orthorhombic TaMn₅ in Cmmm by r2SCAN meta-GGA (remark: doubtful) => ΔE_f 0.10 eV/atom
Fe2PtNi in R-3m by r2SCAN meta-GGA => ΔE_f -0.05 eV/atom
rhombohedral BaPdZnAl in R3m by r2SCAN meta-GGA => ΔE_f -0.52 eV/atom
tetragonal NbNi₂Al₃ in P4/mmm by r2SCAN meta-GGA => ΔE_f -0.60 eV/atom
VSn3S3Se5 in Pm by r2SCAN+D3(BJ) (remark: doubtful: it includes the strain energy of another functional's geometry) => ΔE_f -0.52 eV/atom
tetragonal AgSn₄ in P4/nbm by r2SCAN meta-GGA => ΔE_f 0.14 eV/atom
hexagonal IrAl₂ in P6̄2m by r2SCAN+SOC (remark: doubtful: it includes the strain energy of another functional's geometry) => ΔE_f -0.82 eV/atom
trigonal HfZrO in P3m1 by vdW-DF2 (remark: doubtful: it includes the strain energy of another functional's geometry) => ΔE_f -1.84 eV/atom